Calculated properties

We ran hybrid DFT (HSE06) on VW (Pm-3m) and found that its Heyd–Scuseria–Ernzerhof (HSE06) bulk modulus B is 270 GPa, its G_HSE06 is 30 GPa and its elastic modulus E at the HSE06 level is 88 GPa.
We ran hybrid DFT (HSE06) on ordered Na0.5Li0.5N (Pnma, #62) and found that its Heyd–Scuseria–Ernzerhof (HSE06) bulk modulus B is 50 GPa, its G_HSE06 is 30 GPa and its elastic modulus E at the HSE06 level is 75 GPa.